HSE06 predicts that a sheet of BiSb3Se2Te4 has a computed band gap of 1.05 eV.
PW91 gives ordered NiGe0.25Si0.75 (R3) (-0.5% biaxial strain in the (0001) plane) a computed band gap of 0.00 eV.
r2SCAN+rVV10 predicts that Hf2TiSe4Te2 (P3m1) (+2.4% biaxial strain in the (0001) plane) has a computed band gap of 0.00 eV.
PBE+D3(BJ) predicts that ZrPtAs2Cl2 (P2/m) (at 1.5 GPa) has a computed band gap of 0.00 eV.
PBE predicts that Ba4P2FCl (C2/m) (+1% biaxial strain in the (010) plane) has a computed band gap of 1.06 eV.
HSE06+D3(BJ) predicts that a sheet of CuTe2Cl has a computed band gap of 1.89 eV.
Measurements on BeSe (F-43m) find a band gap of 4.3 eV (adamantine, 300 K). HSE06@PBE gives zinc-blende BeSe (F-43m) a computed band gap of 3.44 eV.
LDA gives Sn2OS (P-4m2) (on the lattice of Pb2OS) (remark: doubtful: the gap is so narrow that the bands may be crossed or inverted) a computed band gap of 0.06 eV.
As measured, Cu2O (Pn-3m) has a band gap of 2.1 eV (direct). HSE06 gives Cu2O (Pn-3m) a computed band gap of 2.13 eV.
HSE06@PBE predicts that PbAl2ZrO6 (R32) has a computed band gap of 3.67 eV.
PBE0@PBE gives InBNAs (P-6m2) a computed band gap of 1.69 eV.
HSE06@PBE predicts that Hf2GeSiO8 (I-4m2) (+3% shear strain between [110] and [001]) has a computed band gap of 6.78 eV.